First-principles data

* (101)-oriented alpha-cristobalite SiO2 with 4.9 Q3 Si-OH surface sites per nm², band of the C-H stretch of CH3 bonded to N (the lower in wavenumber of 2 such; 4 modes per cell) at the reacting site after the step O-SiMe3* + Sn(NMe2)4 → O-Sn(NMe2)3* + SiMe3(NMe2) (earlier: SiMe3(NMe2) binds at O-H and loses NMe2 as HNMe2), 1.6 nm² cell: DFT (PBEsol) (remark: such values missed their lab check in r2SCAN+rVV10; the product may have lower forms) intensity-weighted band center in the harmonic approximation 2881 cm-1